Ho5Tl3 (C2/m) by anisotropic Eliashberg theory in PBEsol => superconducting transition temperature from anisotropic Eliashberg theory 2.4 K
Ti3N (P6322) by anisotropic Eliashberg theory in PBEsol => superconducting transition temperature from anisotropic Eliashberg theory 0.0 K
Chevrel-phase AgMo6S8 by anisotropic Eliashberg theory in PBEsol => superconducting transition temperature from anisotropic Eliashberg theory 6.5 K [observed: superconducting temperature = 8.5 K (Chevrel)]